Calculated properties

Task: estimate the r²SCAN result for a single interstitial Ta atom in a-InGaZnO₄ (charge +5, mean over cells) (remark: a learned potential made the glass; a saddle is unconfirmed).
Answer: Bader charge of Ta (at the transition state of migration) 2.94 e, net spin moment (at the transition state of migration) 0.0 μB, distance from Ta to its nearest atom (at the transition state of migration) 1.88 Å and strain energy of the glass (at the transition state of migration) 12.81 eV

Q: What does r²SCAN on r²SCAN+rVV10 geometries give for a surface Ta atom (bonded to 5 N, and to O of the adsorbate; 0.6 Å below the adsorbate-free surface's top heavy atom; one of 4 alike) beside intact adsorbed dicobalt hexacarbonyl tert-butylacetylene on clean cubic TaN(100) in a distorted geometry (coverage 0.65 per nm²) (remark: the thin slab distorts; the surface is metastable, as it has a lower form; a lower magnetic state wasn't used; partly dissociated, with a bond stretched by over 18%)?
A: The Bader charge of Ta (ground state) is 2.01 e, the Bader charge of Ta (with the core hole, counting its charge) is 1.51 e and the range of the initial-state Ta 4f7/2 shifts over the like atoms (highest less lowest) is 0.09 eV.

Task: estimate the r²SCAN on r²SCAN+rVV10 geometries result for a surface Ta atom (bonded to 5 O, and to N of the adsorbate; 3.8 Å below the adsorbate-free surface's top heavy atom) beside intact adsorbed aniline on amorphous Ta2O5 with 4.7 OH per nm² (coverage 0.79 per nm²) (remark: one small patch, and a learned potential made the glass; the surface is metastable, as it has a lower form).
Answer: Bader charge of Ta (ground state) 2.92 e and Bader charge of Ta (with the core hole, counting its charge) 2.79 e

Task: estimate the r²SCAN result for aluminum-site tantalum (Ta(Al)) in TiAlN₂ (space group I4₁/amd) (an ordered alloy).
Answer: Bader charge of Ta 1.96 e, magnetic moment of Ta 0 μB, relaxation volume 4.8 Å³ and shortest Ta-N distance 2.10 Å